1. Y3NiGa3Sn2 in #189: DFT-r2SCAN states at the Fermi level 0.53 per eV per atom